DFT results

Task: estimate the PBEsol ΔSCF on r2SCAN+rVV10 geometries result for a surface Mo atom (bonded to 10 Mo, and to Zn of the adsorbate; level with the adsorbate-free surface's top heavy atom; one of 3 alike) beside intact adsorbed ZnEt2 on clean Mo(110) surface (coverage 0.89 per nm²) (remark: its lab check passed, but had no case like this; at best metastable, as a reacted form is lower).
Answer: core-level Mo 3d5/2 binding energy (from the Fermi level, calibrated to one measured line) 227.69 eV and core-level Mo 3d5/2 binding-energy shift (relative to the substrate's own line) -0.21 eV